Task: estimate the LDA result for TiSnO4 (space group I41md).
Answer: highest Γ-point phonon frequency of the simulation cell 780.9 cm^-1 and enthalpy of mixing ΔH<sub>mix</sub> from the P42/mnm end members TiO<sub>2</sub> and SnO<sub>2</sub> 50.43 meV/atom

Task: estimate the r²SCAN+D4 result for ordered Mg<sub>0.5</sub>Cd<sub>0.5</sub>S (space group P-4m2).
Answer: highest Γ-point phonon frequency of the simulation cell 346.5 cm^-1 and enthalpy of mixing ΔH<sub>mix</sub> from the F-43m end members MgS and CdS 0.646 meV/atom